Calculated properties

compound & system & functional & remark & binding energy (positive if bound) relative to 3 separate atoms of interstitial H 5.8 Å into the Al0.25Ga0.75N (Fermi level at the VBM of Al0.25Ga0.75N) [eV] \\
\hline
a Ga vacancy with added 3 H near the interface of Si3N4 on the polar faces of Al0.25Ga0.75N & 3.2 Å into the Al0.25Ga0.75N from interface 1, the metal face, (0001), of Al0.25Ga0.75N against Si3N4 & DFT (r2SCAN) & one site in one model; the defect moves or rebonds away from this site; not checked against measurements & 2.71 \\